{"formula": "wurtzite AlN", "sg": "P63mc", "case": "Fe on Al's site, charge 0, spin 5/2, about C3v symmetry, nucleus: Al with 4 N at 1.89 to 1.90 Å, 4.97 Å from the atom with the most spin", "xc": "DD-PBE0 on HSE06 geometries", "remark": "the isotropic part lacks core polarization", "isotropic ²⁷Al hyperfine coupling a [MHz]": 0.29, "axial ²⁷Al hyperfine coupling b (A∥ = a + 2b) [MHz]": 0.20}